According to DFT-r2SCAN, cubic perovskite RbZnF3 (Pm-3m) has an energy separation ΔE to the next valence band of 0.00 eV. At the r²SCAN+rVV10 level, monoclinic KNaHgSe₂ (P2/c) shows an energy separation ΔE to the next valence band of 0.18 eV.